Calculated properties

Within DFT-PBEsol, SrNi2As2 (space group I4/mmm) (-1.5% equibiaxial strain in (100)) is found to have a density of states within about 0.2 eV of the Fermi level of 0.524 states/eV per atom, an energy relative to the unstrained cell of 4.305 meV/atom and a mean in-plane stress, positive in tension of -2.827 GPa. SnVSe2Te2 (space group P3m1) was studied in LDA+SOC, where its density of states within about 0.2 eV of the Fermi level equals 0.632 states/eV per atom, its largest spin moment on one atom equals 0.720 μB and its largest orbital moment on one atom, in size equals 0.010 μB. Hf4RhCd (space group P4/mmm) (fixed Hf4RhIn cell) was studied in SG4, where its density of states within about 0.2 eV of the Fermi level equals 0.675 states/eV per atom. Within DFT-HSE06, perovskite Ti3AlC is found to have a density of states within about 0.2 eV of the Fermi level of 0.386 states/eV per atom. BaAgAl (space group P4/nmm) (fixed BaAgSn cell) was studied in DFT-r2SCAN, where its density of states within about 0.2 eV of the Fermi level equals 1.018 states/eV per atom, its Drude plasma energy (mean over directions) equals 3.058 eV, its Drude plasma energy (in the basal plane) equals 3.564 eV, its Drude plasma energy (along c) equals 1.625 eV, its resistivity times mean free path, ρλ (mean over directions) equals 19.20 10⁻¹⁶ Ω m² and its resistivity times mean free path, ρλ (in the basal plane) equals 15.17 10⁻¹⁶ Ω m². YAgAs (space group P63/mmc) (on the lattice of YPdAs) was studied in DFT-PBEsol, where its density of states within about 0.2 eV of the Fermi level equals 0.567 states/eV per atom, its Drude plasma energy (mean over directions) equals 3.936 eV, its Drude plasma energy (in the basal plane) equals 3.543 eV, its Drude plasma energy (along c) equals 4.624 eV, its resistivity times mean free path, ρλ (mean over directions) equals 14.83 10⁻¹⁶ Ω m² and its resistivity times mean free path, ρλ (in the basal plane) equals 19.51 10⁻¹⁶ Ω m². Within rVV10, ordered Zr0.5Ti0.5Te2 (space group P2/m) (-1.2% equibiaxial strain in (100)) (remark: doubtful) is found to have a density of states within about 0.2 eV of the Fermi level of 0.380 states/eV per atom. Within r2SCAN+rVV10, LuO3 (space group Cmcm) (+1% equibiaxial strain in (001)) is found to have a density of states within about 0.2 eV of the Fermi level of 1.087 states/eV per atom, an energy relative to the unstrained cell of 0.868 meV/atom and a mean in-plane stress, positive in tension of 1.306 GPa. Within DFT (LDA), SrC6 (space group R-3m) is found to have a density of states within about 0.2 eV of the Fermi level of 0.223 states/eV per atom, a shear modulus (Hill average) of 95.29 GPa, a Young's modulus (Hill average) of 236.7 GPa, an elastic constant C11 of 675.7 GPa, an elastic constant C12 of 96.55 GPa and an elastic constant C13 of 29.87 GPa. ScTiAl6 (space group P-6m2) was studied in r2SCAN+D3(BJ), where its density of states within about 0.2 eV of the Fermi level equals 0.391 states/eV per atom. Within r2SCAN+rVV10, HfTeSe (space group C2/m) (pressurized to 6 GPa) is found to have a density of states within about 0.2 eV of the Fermi level of 0.124 states/eV per atom. Within DFT-r2SCAN, Zr2TiAg (space group P42/mmc) is found to have a density of states within about 0.2 eV of the Fermi level of 1.236 states/eV per atom. Within OFR2, TiTaNbRu3 (space group P4mm) is found to have a density of states within about 0.2 eV of the Fermi level of 0.772 states/eV per atom. Au3Zn2 (space group Immm) was studied in HSE12, where its density of states within about 0.2 eV of the Fermi level equals 0.190 states/eV per atom. Zr4GaN2S (space group P-6m2) was studied in DFT-HSE06, where its density of states within about 0.2 eV of the Fermi level equals 0.324 states/eV per atom. RhLi2Ga (space group P4/mmm) was studied in WC, where its density of states within about 0.2 eV of the Fermi level equals 0.374 states/eV per atom and its mean Fermi velocity equals 5.708 10⁵ m/s. ScCu2Si2 (space group I4/mmm) was studied in SCAN, where its density of states within about 0.2 eV of the Fermi level equals 0.208 states/eV per atom. Within r2SCAN+rVV10, LaTi2Ni (space group P4/mmm) (fixed LaSc2Ni cell) is found to have a density of states within about 0.2 eV of the Fermi level of 1.870 states/eV per atom and a mean Fermi velocity of 1.885 10⁵ m/s. TaVSi4 (space group Cm) was studied in DFT-PBEsol, where its density of states within about 0.2 eV of the Fermi level equals 0.545 states/eV per atom, its Drude plasma energy (mean over directions) equals 4.067 eV and its resistivity times mean free path, ρλ (mean over directions) equals 13.44 10⁻¹⁶ Ω m². HfMoS2Te2 (space group P3m1) was studied in DFT-HSE06, where its density of states within about 0.2 eV of the Fermi level equals 0.199 states/eV per atom. NbCu3 (space group I4/mmm) was studied in AM05, where its density of states within about 0.2 eV of the Fermi level equals 0.384 states/eV per atom and its mean Fermi velocity equals 4.027 10⁵ m/s. Within DFT (LDA), ZrPd2Sn (space group P63/mmc) is found to have a density of states within about 0.2 eV of the Fermi level of 0.645 states/eV per atom. PtCoO2 (space group R-3m) was studied in DFT-r2SCAN, where its density of states within about 0.2 eV of the Fermi level equals 0.129 states/eV per atom. Within DFT-PBEsol, TiCoPtGa (space group I-4m2) (pressurized to 2 GPa) is found to have a density of states within about 0.2 eV of the Fermi level of 0.444 states/eV per atom and a mean Fermi velocity of 2.191 10⁵ m/s. La3Ga2 (space group I4/mmm) (fixed La3Cd2 cell) was studied in DFT-PBEsol, where its density of states within about 0.2 eV of the Fermi level equals 1.288 states/eV per atom. Within DFT-PBEsol, Lu4NO3 (space group Pm-3m) is found to have a density of states within about 0.2 eV of the Fermi level of 0.276 states/eV per atom, a shear modulus (Hill average) of 111.3 GPa, a Young's modulus (Hill average) of 275.0 GPa, an elastic constant C11 of 394.5 GPa, an elastic constant C12 of 62.39 GPa and an elastic constant C44 of 84.73 GPa. Within DFT-HSE06, ScS (space group P63/mmc) is found to have a density of states within about 0.2 eV of the Fermi level of 0.422 states/eV per atom and a mean Fermi velocity of 4.477 10⁵ m/s. Within HSE06+D3(BJ), TaZr2Te6 (space group P-3m1) is found to have a density of states within about 0.2 eV of the Fermi level of 0.385 states/eV per atom. Pb3Ge5 (space group Amm2) (+0.75% equibiaxial strain in (010)) was studied in HSEsol+SOC, where its density of states within about 0.2 eV of the Fermi level equals 0.084 states/eV per atom, its energy relative to the unstrained cell equals 0.986 meV/atom and its mean in-plane stress, positive in tension equals 0.738 GPa. V3Se2 (space group I4/mmm) was studied in SCAN+rVV10, where its density of states within about 0.2 eV of the Fermi level equals 0.573 states/eV per atom. Within LDA+SOC, Hf2AlB6 (space group P6/mmm) is found to have a density of states within about 0.2 eV of the Fermi level of 0.142 states/eV per atom. Nb6VAl (space group Cmmm) was studied in LDA (VWN), where its density of states within about 0.2 eV of the Fermi level equals 1.153 states/eV per atom.